r2SCAN+rVV10 gives Ta3Mo2C4 [R-3m] a volume of 11.5 Å³/atom.

PBE gives the palladium Σ = 11 (113) coincidence-site-lattice boundary containing boron a boundary energy of 0.120 J/m², an embrittling potency of -0.212 eV per solute, a segregation energy of the least bound solute of -0.463 eV and a boundary expansion of 0.260 Å.